am-SiO₂ with a surface OH concentration of 4.1 per nm², C atom (in a molecule with no bond to the surface; bonded to 2 H and 2 C) of intact adsorbed Si(nPr)(OMe)3, coverage 0.69 per nm² by r2SCAN on r2SCAN+rVV10 geometries (remark: one small patch, and a learned potential made the glass; the surface is metastable, as it has a lower form) → ground-state partial charge on C from Bader analysis 0.09 e, Bader atomic charge q(C) in the core-hole final state, hole charge counted -1.03 e, Bader electron gain ΔN of the adsorbate in response to core ionization (overestimates the transferred charge) 0.05